[HISS + one-dimensional multiphonon theory with HSE06 coupling] m-hafnium(IV) oxide, point defect Mo_Hf, net spin moment: 1 μB for charge -3, 0 μB for charge -4, metastable defect configuration for charge -3 (remark: one charge is never the lowest (negative U); the repulsion is overstated; such values missed their lab check badly, and real capture can be far faster): σ_n(T = 300 K) for direct multiphonon capture of an electron at a defect of charge -3 = 1.1e-23 cm²
[r2SCAN + one-dimensional multiphonon theory with HSE06 coupling] 4H-carborundum (P63mc, No. 186), point defect Hg_Si, Si(h) site, total magnetization 1 μ_B (q = -1) and 0 μ_B (q = -2) (remark: other routes probably dominate; such values missed their lab check badly, and real capture can be far faster): σ_n(T = 300 K) for direct multiphonon capture of an electron at a defect of charge -1 = 1.3e-23 cm²
[r2SCAN + one-dimensional multiphonon theory with HSE06 coupling] wurtzite gallium mononitride (P63mc, No. 186), point defect Re_Ga, net spin moment: 1 μB for charge +3, 2 μB for charge +2 (remark: other routes probably dominate; such values missed their lab check badly, and real capture can be far faster): σ_n(T = 300 K) for direct multiphonon capture of an electron at a defect of charge +3 = 3.3e-24 cm²
[DD-r2SCAN + one-dimensional multiphonon theory with HSE06 coupling] indium gallium zinc oxide (InGaZnO4) (P2/m, No. 10), point defect Va_In, ordered-cation cell, In site, coordination number 6 (O), d_avg = 2.19 Å, M = 2 μB (q = -1), M = 1 μB (q = -2) (remark: one charge is never the lowest (negative U); from an extrapolated curve; such values missed their lab check badly, and real capture can be far faster): σ_n(T = 300 K) for direct multiphonon capture of an electron at a defect of charge -1 = 4.8e-19 cm²
[HSE06 + one-dimensional multiphonon theory] β-trisilicon tetranitride, point defect Pd_Si, net spin moment: 1 μB for charge -3, 0 μB for charge -4 (remark: an unsure charge correction; the repulsion is overstated; such values missed their lab check badly, and real capture can be far faster): σ_n(T = 300 K) for direct multiphonon capture of an electron at a defect of charge -3 = 4.3e-22 cm², σ_n(T = 150 K) for direct multiphonon capture of an electron at a defect of charge -3 = 3.7e-24 cm², σ_n(T = 450 K) for direct multiphonon capture of an electron at a defect of charge -3 = 3.8e-21 cm², C_n (300 K, direct multiphonon capture, defect charge q = -3 before capture) = 5.9e-15 cm³/s, E_a of the electron capture cross section around 300 K, defect initially in charge state -3 = 0.15 eV
[HSE06 + one-dimensional multiphonon theory] alpha-quartz silicon(IV) oxide (P3221, No. 154), point defect Li_i, net spin moment: 1 μB for charge 0, 0 μB for charge -1 (remark: one charge is never the lowest (negative U); one vibration describes it poorly; such values missed their lab check badly, and real capture can be far faster): σ_n(T = 300 K) for direct multiphonon capture of an electron at a defect of charge 0 = 3.2e-19 cm², σ_n(T = 450 K) for direct multiphonon capture of an electron at a defect of charge 0 = 3e-17 cm², C_n (300 K, direct multiphonon capture, defect charge q = 0 before capture) = 5.4e-12 cm³/s, E_a of the electron capture cross section around 300 K, defect initially in charge state 0 = 0.36 eV
[HSE06 + one-dimensional multiphonon theory] elemental silicon-I, Au_Si–H_i, net spin moment: 1 μB for charge -1, 0 μB for charge -2 (remark: the carrier changes its orbital on the way; such values missed their lab check badly, and real capture can be far faster): σ_n(T = 300 K) for direct multiphonon capture of an electron at a defect of charge -1 = 2.4e-17 cm², σ_n(T = 150 K) for direct multiphonon capture of an electron at a defect of charge -1 = 1.3e-17 cm², σ_n(T = 450 K) for direct multiphonon capture of an electron at a defect of charge -1 = 2.9e-17 cm², C_n (300 K, direct multiphonon capture, defect charge q = -1 before capture) = 4.9e-10 cm³/s, E_a of the electron capture cross section around 300 K, defect initially in charge state -1 = 0.02 eV